Compound & Space group & Case & Functional & Remark & Density of states N(E) averaged over approximately E_F ± 0.2 eV [states/eV per atom] \\
\hline
YCuAs2(1 0 0) slab & #129 & thickness t = 5.8 Å & PBEsol & doubtful & 0.429 \\
ordered PtGe0.5Si0.5 & - & (100)-oriented slab, t_film ≈ 8 Å, surface ∥ parent {110}_tet & r2SCAN & - & 0.248 \\
TaW2(0 0 1) slab & #69 & thickness t = 13.6 Å & optB86b-vdW & - & 0.630 \\
B1 niobium(IV) carbide(0 0 1) slab & - & thickness t = 11.1 Å & r2SCAN & - & 0.342 \\